Computed values

Rb3Ce2MgSe6 [C2/m] / r2SCAN+rVV10 / mean Bader charge (Rb): 0.78 e / mean Bader charge (Ce): 1.87 e / mean Bader charge (Mg): 1.69 e / mean Bader charge (Se): -1.30 e